a-InGaZnO4 functionalized with OH at 6.9 groups/nm², surface Ga atom (bonded to 4 O, and to N of the adsorbate; 2.3 Å below the adsorbate-free surface's top heavy atom) beside intact adsorbed NH3, areal coverage of 0.86 per square nanometer / PBEsol ΔSCF on r2SCAN+rVV10 geometries (remark: its lab check passed, but had no case like this; one small patch, and a learned potential made the glass; the surface is metastable, as it has a lower form) / binding energy offset of the gallium 2p3/2 photoemission peak from the substrate's own peak 0.52 eV